Formula & Space group & Case & Functional & Remark & Result & experiment \\
\hline
olivine Mn$_2$GeS$_4$ & - & Ge/Mn site exchange, charge: 0 & DFT (r2SCAN) & - & E$_f$ (close antisite pair) 1.53 eV & - \\
Sr6Ni5O15 & R32 & (11-20) surface, ending in 3 Sr over 3 O, from the bulk band edges & hybrid DFT (HSE06) & - & IP 4.63 eV & - \\
orthorhombic GeS2 & Fdd2 & S vacancy, site 16b at 0.06 0.37 0.82 & hybrid DFT (HSE06) & - & (+2/0) defect level above the top of the valence band 1.03 eV; (+2/0) defect level below the bottom of the conduction band 2.49 eV; (0/-1) defect level above the top of the valence band 2.55 eV; (0/-1) defect level below the bottom of the conduction band 0.97 eV; (-1/-2) defect level above the top of the valence band 2.81 eV; (-1/-2) defect level below the bottom of the conduction band 0.71 eV & - \\
AgHfF5 & Immm & (010) surface, ending in F over AgHfF3 & DFT (r2SCAN) & - & surface energy 0.23 J/m^2 & - \\
ZnSiAsP & Cc & $\mathrm{O_{As}}$ & hybrid DFT (HSE06) & - & (+1/-1) defect level above the top of the valence band 1.42 eV; (+1/-1) defect level below the bottom of the conduction band 0.39 eV & - \\
Sr$_2$YTaO$_6$ (strontium yttrium tantalate) & P2$_1$/c & $\mathrm{H_{i}}$ & hybrid DFT (HSE06) & - & (+1/-1) defect level above the top of the valence band 4.27 eV; (+1/-1) defect level below the bottom of the conduction band 1.20 eV & - \\
RbHg2 & Imma & (001) surface, ending in Rb over 2 Hg & DFT (r2SCAN) & - & mean in-plane tensile surface stress 0.4 N/m & - \\
Co4Pt & I4/m & (121) surface, ending in Co4Pt over Co4Pt & DFT (r2SCAN) & - & work function φ 5.01 eV & - \\
HfO2 & Pca21 & Ti on Hf's site next to Y on Hf's site & hybrid DFT (HSE06) & the host may rearrange around Ti_Hf–Y_Hf(+1); shallow levels aren't counted & maximum stable defect charge q 1 e & - \\
NaP (sodium monophosphide) & P2$_1$2$_1$2$_1$ & $\mathrm{Si_{P}}$, at (0.15, 0.18, 0.12), Wyckoff 4a & r2SCAN with HSE06 band edges & - & (+1/0) defect level above the top of the valence band 0.16 eV; (+1/0) defect level below the bottom of the conduction band 1.39 eV; (0/-1) defect level above the top of the valence band 0.67 eV; (0/-1) defect level below the bottom of the conduction band 0.88 eV & - \\
Si (silicon) & - & $\mathrm{Mn_{i}}$ & hybrid DFT (HSE06) & - & (+2/+1) defect level above the top of the valence band 0.41 eV; (+2/+1) defect level below the bottom of the conduction band 0.74 eV; (+1/0) defect level above the top of the valence band 0.96 eV; (+1/0) defect level below the bottom of the conduction band 0.18 eV & Si (Fd-3m): defect level above the valence band 0.24 eV (for Mn, double donor, +/++, interstitial, ionization enthalpy), defect level above the valence band 0.75 eV (for Mn, donor (0/+), interstitial), defect level below the conduction band 0.42 eV (for Mn, donor, 0/+, interstitial) \\
Ca$_3$In$_2$As$_4$ & Pnnm & $\mathrm{Mg_{In}}$ & r2SCAN+rVV10 with HSE06 band edges & - & (0/-1) defect level above the top of the valence band 0.01 eV; (0/-1) defect level below the bottom of the conduction band 0.86 eV & - \\
ordered Hf$_{0.5}$Zr$_{0.5}$O$_2$ & Pc & $\mathrm{V_{O}}$-$\mathrm{V_{O}}$, ordered alloy phase & hybrid DFT (HSE06) & - & pairing energy (> 0 is attractive) for $\mathrm{V_{O}}^{••}$ + $\mathrm{V_{O}}^{••}$ → ($\mathrm{V_{O}}$–$\mathrm{V_{O}}$)$^{••••}$ -0.10 eV; pairing energy (> 0 is attractive) for $\mathrm{V_{O}}^{•}$ + $\mathrm{V_{O}}^{•}$ → ($\mathrm{V_{O}}$–$\mathrm{V_{O}}$)$^{••}$ 0.03 eV; pairing energy (> 0 is attractive) for $\mathrm{V_{O}}^{×}$ + $\mathrm{V_{O}}^{•}$ → ($\mathrm{V_{O}}$–$\mathrm{V_{O}}$)$^{•}$ 0.06 eV; pairing energy (> 0 is attractive) for $\mathrm{V_{O}}^{×}$ + $\mathrm{V_{O}}^{×}$ → ($\mathrm{V_{O}}$–$\mathrm{V_{O}}$)$^{×}$ 0.01 eV; pairing energy (> 0 is attractive) for $\mathrm{V_{O}}$′ + $\mathrm{V_{O}}$′ → ($\mathrm{V_{O}}$–$\mathrm{V_{O}}$)′′ 0.32 eV; pairing energy (> 0 is attractive) for $\mathrm{V_{O}}$′′ + $\mathrm{V_{O}}$′′ → ($\mathrm{V_{O}}$–$\mathrm{V_{O}}$)′′′′ 0.32 eV & - \\
ScSnSe$_3$ & Cmc2$_1$ & - & r2SCAN+rVV10 & - & Sc–Se nearest-neighbor distance 2.66 Å; Sn–Se nearest-neighbor distance 2.66 Å & - \\
epsilon-Cu$_3$Sn(010) & Pmmn & half a plane of CuSn termination above 2 Cu & DFT (r2SCAN) & - & mean in-plane tensile surface stress 0.8 N/m & - \\
Cu(OH)F (copper hydroxyfluoride) & P2$_1$/c & (010) surface, OH termination above CuF, from the bulk band edges & hybrid DFT (HSE06) & - & electron affinity (EA) 3.46 eV & - \\